Q: What does RPBE//r²SCAN+rVV10 give for the reaction SiH3CH3(g) → SiH2CH3* + H* (dissociative adsorption) at the two atoms of one dimer (bare Si and bare Si) on bare Si(001)-(2×1) surface, biaxial strain +1.5% (surface cell area 2.44 nm²) (remark: not checked against measurements)?
A: The adsorption energy prior to reaction, negative for binding is -0.08 eV and the energy change on going from the separated reactants to the product is -1.70 eV.

Task: estimate the r²SCAN+rVV10 result for the etch step (*O)3SiF + FNO(g) → (*O)2SiF2 + *ONO (FNO breaking the Si-O back bond) on α-cristobalite SiO2(101) with 4.9 F per nm² (1.63 nm² cell) (remark: not checked against measurements).
Answer: pre-reaction adsorption energy (negative = favorable) -0.32 eV, E_rxn (product minus isolated reactants) 0.22 eV and relative energy of the product at the best site found (separated reactants as zero) 0.07 eV